crystal; case; method; remark; result
P at the (10-13)[1-210] symmetric tilt grain boundary in hcp Ru; one solute atom per 0.67 nm²; r2SCAN; "only its sign was checked against measurements; the host has moments that may be an artifact"; "change in Griffith work of interfacial separation per solute atom (Rice-Wang, negative if embrittling), solute at the energetically preferred site on either fracture surface -2.10 eV; work of separation with solute minus that without, per area (solute at the most stable site of either fracture surface) -0.50 J m⁻²"
B segregated at the Σ9 (114)[1-10] symmetric tilt grain boundary in bcc Mo; 1 solute atom per 0.84 nm²; RPBE; only its sign in r2SCAN was checked against measurements; change in Griffith work of interfacial separation per solute atom (Rice-Wang, negative if embrittling), solute at the energetically preferred site on either fracture surface 0.51 eV
aluminum impurity at the asymmetric Σ9 CSL boundary on (111)/(-1-15), tilted about [1-10], in fcc Cu; 1 solute atom per 1.00 nm²; RPBE; only its sign in r2SCAN was checked against measurements; change in Griffith work of interfacial separation per solute atom (Rice-Wang, negative if embrittling), solute at the energetically preferred site on either fracture surface 0.08 eV
F at the Σ5 (001) twist grain boundary in fcc Rh; 1 solute atom per 0.72 nm²; PBEsol; only its sign in r2SCAN was checked against measurements; Rice-Wang change in work of separation per solute atom, solute left in its as-cleaved position (negative if embrittling) -2.18 eV
interstitial N at the Σ3 (112)[1-10] symmetric tilt grain boundary in RuAl with the CsCl structure; 1 solute atom per 0.87 nm²; RPBE; not checked against measurements; change in Griffith work of interfacial separation per solute atom (Rice-Wang, negative if embrittling), solute at the energetically preferred site on either fracture surface -0.77 eV